Simulation summary

DFT-r2SCAN gives a Ga atom (bonded to 4 O; 3.99 Å from the defect) at an O vacancy holding one H (charge -1; as H on metal; the missing O was bonded to 2 Ga and 2 Zn; nearest metals Ga at 1.1 Å, Ga at 1.7 Å, Zn at 2.3 Å, Zn at 2.4 Å and Zn at 3.5 Å) in amorphous Ga-Zn oxide (Ga:Zn = 1:1) (remark: such values missed their lab check; a learned potential made the glass; metals trap two of the electrons) a NQCC C_Q for Ga-71 of 19.9 MHz and a η_Q of 0.86.
optB88-vdW//rev-vdW-DF2 gives the reaction HfBr* + H* → Hf* + HBr* on Hf/N-terminated HfN(100) (remark: the same calculation in rev-vdW-DF2 missed its lab check; freeing the products takes more than this barrier; probably too high; only an estimate, as no saddle converged; a reactant or product has no intact minimum) a transition-state energy relative to the separately adsorbed reactants of 3.31 eV.
rev-vdW-DF2 predicts that the reaction H2* → 2 H* on Al/Co-terminated CoAl(110) precovered with 7.7 CH3 per nm² (0.91 nm² cell) (remark: not checked against measurements; it may split as it lands) has a reaction energy E_rxn, non-interacting separate adsorbates of -0.86 eV.
LAK ΔSCF on r²SCAN geometries gives an O atom (of a hydroxyl; neighbours Zn at 2.01 Å (which has 4 O), Zn at 2.05 Å (4 O), Zn at 2.16 Å (4 O); H at 1.002 Å; 1.0 Å from the defect) at interstitial H (charge +1; as a hydroxyl; nearest metals Zn at 2.3 Å, Zn at 2.3 Å, Zn at 2.4 Å, Zn at 2.6 Å and Zn at 2.9 Å) in amorphous gallium zinc oxide with an atomic Ga:Zn ratio of 1:5 (remark: a learned potential made the glass; without the cell's charged background, about 0.2 eV higher per unit of positive charge) a core-electron binding energy shift ΔCEBE of O 1s from the O mean in the defect-free film of 1.53 eV.
RPBE gives Te diffusion in bulk Rh (remark: the same calculation in r2SCAN missed its lab check) an activation energy for diffusion (including any defect formation energy) of 2.91 eV.
DFT (LDA) gives the wurtzite polymorph of ZnO with S substituting for 8.33 of every 100 anions (stress-free, Zn48O44S4 cell) (remark: not checked against measurements) a cell length a of 3.230 angstrom and a lattice constant c of 5.230 angstrom.
r²SCAN ΔSCF on r²SCAN+rVV10 geometries gives a surface Hf atom (bonded to 5 O and F, and to F of the adsorbate; 3.4 Å below the adsorbate-free surface's top heavy atom) beside intact adsorbed CHF3 on a-HfO2 (6.7 F/nm²) (coverage 0.84 per nm²) (remark: its lab check passed, but had no case like this; one small patch, and a learned potential made the glass; the surface is metastable, as it has a lower form; less sure for a transition metal in a compound) a Hf 4f7/2 binding energy shift relative to the substrate peak of 0.75 eV, a ΔBE_initial(Hf 4f7/2) vs. substrate peak of 0.63 eV and a Hf 4f7/2 XPS shift due to final-state effects, measured from the substrate's own peak of 0.12 eV.
PBEsol ΔSCF on r²SCAN+rVV10 geometries predicts that a C atom (in COS; bonded to O and S, and to C of the surface) of reacted COS (turned into C2H3OS (with CH3 from the slab, on Si)) on α-cristobalite SiO2(101) with 2.4 OSiMe3 and 2.4 OH per nm² (coverage 0.61 per nm²) (remark: its lab check passed, but had no case like this; one of several forms of this termination; other products may be lower; less sure, as electrons probably drifted into a level that the hole pulls down) has a C 1s core ionization energy (relative to the vacuum level of the surface with no adsorbate, calibrated using one experimental peak) of 292.56 eV.
r²SCAN+rVV10 predicts that In/Ir(100), single adatom at a close-packed step (remark: this method missed its lab check on barriers) has an E_d on the upper terrace (hop mechanism) of 0.611 eV, an activation energy for adatom hopping along the foot of the step of 0.457 eV, a barrier for adatom descent by rolling over the step edge, from the upper-edge site of 0.856 eV and an Ehrlich–Schwoebel barrier for hopping (step-descent saddle energy minus terrace saddle energy) of 0.307 eV.
LAK on r²SCAN geometries gives InAlP2 (P-4m2) with Be on 6.25% of the In sites (6.8×10²⁰ cm⁻³) (ordered alloy, periodic array of neutral dopants, at the undoped r2SCAN lattice, no spin-orbit coupling) (remark: the same calculation in HSE06 missed its lab check) a calculated Δ(E_C − E_V) of the pristine host with the same density p of jellium-compensated holes of 0.024 eV, a Drude effective mass of the pure host with as many valence-band holes on a homogeneous negative background of 0.705 mₑ and a bare plasma energy of the undoped host with the same number of holes in jellium of 1.15 eV.
r²SCAN+rVV10 predicts that the reaction Ge-Ge + HCl → Ge-Cl + H-Ge of one molecule with one Ge-Ge bond in amorphous GeSe (mean over 3 typical bonds) (remark: this method missed its lab check on reaction energies; a learned potential made the glass; many such bonds gave no path) has an overall reaction energy from the free gas molecule and guest-free glass to the product (negative if downhill) of 0.91 eV.
r²SCAN + one-dimensional multiphonon theory with HSE06 coupling gives the O–vacancy complex (O(i)–V(Si)) in 4H-SiC (space group P63mc, no. 186) (on the quasi-cubic site of Si, net spin 1 μB at charge -1 and 0 μB at charge -2, in a metastable form at charge -1) (remark: the same atoms are lower as another defect; such values missed their lab check badly, and real capture can be far faster) a direct MPE electron capture cross section at 300 K (initial charge -1) of 5.2e-17 cm².
RPBE on rescaled r²SCAN geometries gives a free-standing (010) nanofilm (thickness 1.24 nm) of TiSi2 (space group Fddd, no. 70) (with a the shortest axis and c the longest, 18 atomic layers, both faces Si-terminated and cut 0.72 Å above the next Ti layer, with 4.9 H atoms/nm² adsorbed in an ordered layer on the top face) a Fermi-level DOS normalized per conductor atom of 0.482 states/(eV atom).
DFT-HSE06 predicts that a Si vacancy near the Si3N4/Si(111) interface (0.7 Å into the Si from interface 1, at a site bonded to 1 N + 3 Si) (remark: one site in one model; the defect moves or rebonds away from this site) has a net magnetic moment (spin only) in charge state +1 of 1 Bohr magnetons, a shortest interatomic distance across the vacant site, N-Si, for charge state q = +1 of 1.77 angstrom and a maximum on-site spin moment from Hirshfeld partitioning, on Si, charge state +1 of 0.47 Bohr magnetons.
rev-vdW-DF2 gives an ordered monolayer of the carboxylic acid C9H18O2 (R-COOH → RCOO* + ½ H2, R = octyl) on Ta-terminated (0001) face of θ-TaN (4.48 molecules per nm², 1 per cell) (remark: this kind of calculation missed its lab check; such tilts were far too large; a carboxylate has bent over, and binds through its carbon too) a chain tilt angle from the surface normal of 41 deg.
HSE06-D3(BJ)//r²SCAN+rVV10 predicts that the reaction NH2* → NH* + H* (decomposition of an adsorbed fragment; the group's H moves to a surface Si atom that is two bonds from its site, and its N atom bonds to a surface Si atom that is bonded to its site) at the two atoms of one dimer (Si-NH2 and Si-H) on otherwise bare Si(001)-(2×1) (2.36 nm² cell) (remark: r2SCAN+rVV10 missed its lab check on barriers; a spin crossing wasn't calculated; its electronic state is in doubt) has an activation barrier of 2.37 eV and a reverse barrier of 1.71 eV.